rhombohedral Ge₄Sb₂Te₇ was studied in r²SCAN+rVV10 (remark: with spin-orbit coupling), where its energy relative to competing phases equals 31 meV/atom.